When a neutral Pt interstitial in platinum dibismuthide (PtBi2) [P-3m1] (27 atoms/cell) is calculated with HSEsol, the DOS near EF (about ±0.4 eV) is 0.468 states/eV per atom.